{"formula": "2H-WSe2 (P63/mmc) with Mn on 4.17% of the W sites (6.7×10²⁰ cm⁻³)", "case": "bulk layered crystal, periodic array of neutral dopants, at the undoped r2SCAN+rVV10 lattice, site symmetry mm2, no spin-orbit coupling", "xc": "LAK on r2SCAN+rVV10 geometries", "remark": "not checked against measurements; another form is close in energy, and other methods may prefer it; the valence band edge is ill-defined", "calculated centroid of the majority-spin Mn d-derived in-gap level, measured from the valence band maximum [eV]": 0.88, "calculated E_min(Mn d, majority spin, gap) − E_VBM [eV]": 0.75, "calculated maximum energy of the majority-spin Mn d-derived gap states above the VBM [eV]": 0.99, "filling of the majority-spin Mn d level in the gap [%]": 0.0, "Mn character of the majority spin in-gap Mn d level [%]": 40}